## TiPd2 [I4/mmm], Au substituting for Pd, 1 in 18
MS2 results
remark: doubtful: it includes the strain energy of another functional's geometry
substitution energy: -0.01 eV

## Ta2Nb4C3 [Cm, monoclinic], neutral point defect V_Nb (site 1 of 4), 27 atoms per supercell
r2SCAN meta-GGA results
density of states within about 0.4 eV of the Fermi level: 0.441 states/eV per atom

## LaMn2Al2C [P4/mmm, tetragonal]
r2SCAN meta-GGA results
remark: doubtful: the cell may not be fully relaxed
lattice constant a: 3.946 Å
lattice constant c: 5.922 Å

## AgC2N2H4S [P-1], Zn substituting for Ag, 1 in 6
WC results
remark: doubtful: it includes the strain energy of another functional's geometry
substitution energy: 0.72 eV